| formula | case | method | remark | result |
|---|---|---|---|---|
| wurtzite GaN with Ca on 33.3% of the cation sites and Ta on 16.7% of the cation sites | stress-free, one quasi-random Ga24Ca16Ta8N48 cell, lowest unconstrained path found for polarization reversal in 48 formula units | HSE06 on r²SCAN+rVV10 geometries | - | theoretical band gap (at the transition state) 2.24 eV |
| brookite TiO2 with 1 Al for Ti and 1 V for Ti in 8 formula units | lowest arrangement found, stress-free, space group P1 | HSE06 on r²SCAN+rVV10 geometries | not checked against measurements; the brookite cell's phonons weren't tested | theoretical band gap 3.26 eV |
| gaseous InCl2 | name: indium dichloride | ωB97M-V//ωB97X-D3(BJ) | not checked against measurements | ionisation energy (vertical) 9.12 eV; ionization energy (adiabatic) 8.09 eV; E(neutral) − E(anion) with both at the neutral equilibrium geometry 2.70 eV; adiabatic EA 3.31 eV; anion vertical electron detachment energy (VEDE) 3.74 eV |
| N<sub>2</sub>H<sub>4</sub>/Ru(0001) with 2.5 acac nm⁻² preadsorbed | 1.59 nm² cell, acac: acetylacetonate | rev-vdW-DF2 | - | adsorbate net charge from Bader charge analysis 0.34 e; ΔWF on adsorption -0.29 eV; ω<sub>max</sub> of the adsorbate (harmonic) 3343 cm^-1 |